When Sc2AuZn2 (space group I4mm) is calculated with r2SCAN, the density of states at the Fermi level with spin-orbit coupling is 0.44 per eV per atom. When Sb2As (space group C2/m) is calculated with r2SCAN+rVV10, the density of states at the Fermi level with spin-orbit coupling is 0.41 per eV per atom. When SnPd6Hf (space group P4/mmm) is calculated with r2SCAN, the density of states at the Fermi level with spin-orbit coupling is 0.19 per eV per atom. We ran r2SCAN on WNbCe2N6 (space group P21/c) and found that its density of states at the Fermi level with spin-orbit coupling is 0.50 per eV per atom. When Sn2Sr6Si (space group P-62m) is calculated with r2SCAN, the density of states at the Fermi level with spin-orbit coupling is 0.016 per eV per atom. We ran r2SCAN on PtNiV6 (space group Pm-3) and found that its density of states at the Fermi level with spin-orbit coupling is 1.09 per eV per atom and its SOC-corrected cohesive energy is 5.02 eV/atom. We ran r2SCAN on Hf3CN2 (space group P-3m1) and found that its density of states at the Fermi level with spin-orbit coupling is 0.27 per eV per atom and its SOC-corrected cohesive energy is 7.54 eV/atom. When Y6GaTe3Se2 (space group C2/m) is calculated with r2SCAN+rVV10, the density of states at the Fermi level with spin-orbit coupling is 0.39 per eV per atom.